Simulation summary

compound; space group; functional; remark; hole conductivity effective mass (directional harmonic mean) [m0]
tetragonal rubidium cadmium arsenide RbCdAs; No. 129; MGGAC; -; 0.519
triclinic lead gold iodide Pb2AuI7; No. 2; LDA; doubtful; 1.606
monoclinic AlInSiS; No. 9; LDA; doubtful; 0.338
monoclinic GaB3PAs3; No. 8; SCAN+rVV10; -; 0.235